CaPtSi (P4/nmm) by HSE06 => incompressibility 69 GPa
BeGaB (F-43m) by HSE06 => longitudinal acoustic velocity (polycrystalline average) 8.085 km s⁻¹, polycrystalline transverse sound velocity 5.090 km s⁻¹, Debye temperature Θ_D from the average sound velocity 767.3 K
Ti₂NbPt (Fm-3m) by r2SCAN => electron-phonon mass enhancement parameter λ 0.598, electron mean free path at room temperature 3.013 nm
ZrCoZn (Cmcm), +1.6% uniaxial strain along [001] by PBEsol (remark: without LO-TO splitting) => highest Γ-point phonon frequency 258 1/cm
WNb (P2₁/m), on the lattice of TaNb by r2SCAN => mean nearest-neighbour distance 2.823 angstrom, W-site bond length averaged over the 14 nearest neighbours 3.046 angstrom
In₅As₂P₃ (R3m) by PET-MAD-S 1.6 (machine-learned potential) => frequency of the lowest Γ-point optical mode (negative values denote imaginary frequencies) 34.37 1/cm
BeMg4SSe4 (R3m) by PET-OMat-S (machine-learned potential) => elastic tensor component C44 14.29 GPa, isotropic Poisson ratio (VRH) 0.340, longitudinal acoustic velocity (polycrystalline average) 4.874 km s⁻¹, polycrystalline transverse sound velocity 2.403 km s⁻¹, Debye temperature Θ_D from the average sound velocity 277.6 K
GaAl4Sb5 (Imm2) by PBEsol => enthalpy of formation -0.12 eV atom⁻¹
Sc3Bi2Se (C2/m) by LDA => density of states within about 0.4 eV of the Fermi energy 0.418 states/eV per atom
Ir₂InGa (P4/mmm) by WC => density of states within about 0.2 eV of the Fermi energy 0.320 states/eV per atom, average Fermi velocity 7.740 10⁵ m/s
ScYO₃ (P2₁/m) by B3LYP => average volume per atom 14.7 A^3/atom
TaMoN2 (Pmma) by HSE12+SOC => density of states within about 0.2 eV of the Fermi energy 0.322 states/eV per atom
BaSr3Li3AgAs4 (Cm) by optB88-vdW => computed E_gap 0.77 eV
MoTiSi₃C₅ (P3m1) by WC => density of states within about 0.2 eV of the Fermi energy 0.325 states/eV per atom
L12 Fe₃Pt (Pm-3m) by HSEsol => magnetic moment per atom 2.45 Bohr magnetons per atom; vs measured: saturation moment per atom = 2.2 μB (Cu3Au (L1_2) type, ordered, extrapolated to 0 K, magnetization)
InB₃N₄ (P-43m) by HSE06 => computed E_gap 4.64 eV